DFT results

Rb2BeSiO4 in #36 | r2SCAN | total magnetic moment per atom: 0.0 μB/atom
PtTe in R-3m | vdW-DF-cx | total magnetic moment per atom: 0.0 μB/atom
K2Mo2O7 in #14 | r2SCAN | total magnetic moment per atom: 0.0 μB/atom
Tl2CaO2 in #166 | HSE06 | total magnetic moment per atom: 0.0 μB/atom